Computed values

| crystal | functional | remark | result |
|---|---|---|---|
| dilute solid solution of cadmium in silver held at 550 °C and +0.4 GPa | GGA-PBEsol | positive pressure is hydrostatic tension | Ω_rel of the solute 1.99 Å3; hopping attempt frequency 1.95 THz |
| ScOs (B₂) for Os richness = 0.7 | PBE (five facets) | - | mean electron work function 2.84 eV; mean surface stress -0.195 N/m |